DFT results

optB86b-vdW on r2SCAN geometries predicts that Sb on Hf's site in HfC in Fm-3m (remark: not checked against measurements) has a dissolution energy of Sb with elemental bulk Sb and Hf as reference states of 6.85 eV.
r2SCAN+rVV10 on rescaled rev-vdW-DF2 geometries predicts that Rh-substituted IrSi(011) (Si-terminated, one Si → Rh, site depth 2.7 Å) (lattice constants ordered b < a < c) (remark: the same calculation in rev-vdW-DF2 missed its lab check on pure metals; a whole plane shifted sideways, so it may depend on the slab's size) has a Rh_Si defect formation energy with chemical potentials from solid Rh and solid Si of 3.54 eV.
HSE06 gives the Al–N complex (AlHf–NO) in HfO2 in Pca2_1 (charge +1, spin 1/2, on the O site with 3 Hf at a mean 2.10 Å, about C1 symmetry, nucleus: O with 1 N at 1.41 Å and 2 Hf at 2.15 to 2.27 Å, 1.41 Å from the atom with the most spin) (remark: the electron may be partly the host's own) an isotropic ¹⁷O HFCC of -7.80 MHz, an anisotropic part b of the ¹⁷O hyperfine interaction (A∥ = a_iso + 2b) of -18.8 MHz, a ¹⁷O quadrupole coupling constant of -11.9 MHz, an asymmetry parameter of the electric-field-gradient (EFG) tensor of 0.56, a net unpaired spin inside the atomic Voronoi polyhedron of 0.096 electrons and a s-orbital spin population in the atom's PAW sphere of 0.001 electrons.
r2SCAN ΔSCF on HSE06 geometries predicts that a Si atom (bonded to 3 O at 1.63 to 1.64 Å and 1 Si at 2.56 Å; 1.4 Å from the defect's centre; 4.1 Å into the amorphous SiO2 from the interface at the C face (000-1) of 4H-SiC) at an O vacancy (charge 0; 5.4 Å into the amorphous SiO2 from the interface at the C face (000-1) of 4H-SiC) in a stack of nitrided SiO2 on the (0001) and (000-1) faces of 4H-SiC (remark: atoms' shifts narrowly missed their lab check; one small model of the interface; the frozen core made Si's shifts 12% too large in test molecules; includes this model's interface dipole) has a Si 2p XPS chemical shift from the mean binding energy in the defect-free 4H-SiC interior of 1.98 eV.